C14 MoFe2 by DFT (r2SCAN) -> largest site-resolved magnetic moment 2.72 μB, μ0M 1.60 T, spin polarization ratio at the Fermi energy (absolute value) 0.00 %, energy gain of the FM state over the most stable alternative spin configuration 23 meV per magnetic atom
Fe3GaSi2 (space group P212121) by DFT (r2SCAN) -> largest site-resolved magnetic moment 1.81 μB, μ0M 0.74 T, spin polarization ratio at the Fermi energy (absolute value) 59 %, energy gain of the FM state over the most stable alternative spin configuration 36 meV per magnetic atom